MACE-MPA-0 (machine-learned potential) gives rhombohedral Al2Ti5C3 (space group R-3m, no. 166) (-3% equibiaxial strain in (0001)) an elastic strain energy of 30.12 meV atom⁻¹ and a mean in-plane stress (negative in compression) of -12.87 GPa.